| compound | system | method | remark | Et − EV (+2/0, m-HfO2) [eV] |
|---|---|---|---|---|
| an O vacancy with added 2 H near the interface of monoclinic HfO2(001) on amorphous SiO2 | 0.5 Å into the monoclinic HfO2 from interface 2 | HISS | one site in one model; a nearby site is lower; a lower state of another sort isn't counted; includes a wider rearrangement of the stack; the same calculation in HSE06 missed its lab check | 3.57 |